We ran HSE06 on Rh2Co8Pt in C2/m, monoclinic (remark: doubtful: it includes the strain energy of another functional's geometry) and found that its formation energy from the elements is -0.2 eV per atom.
When tantalum(II) oxide (TaO) in Pm-3m, cubic is calculated with LDA (remark: doubtful: it includes the strain energy of another functional's geometry), the formation energy from the elements is -2.4 eV per atom.
We ran r2SCAN on In4Au8BiSb3 in Fmm2 and found that its formation energy from the elements is -0.1 eV per atom.
We ran PBEsol on BaIrGe in P4/nmm, tetragonal and found that its formation energy from the elements is -0.6 eV per atom.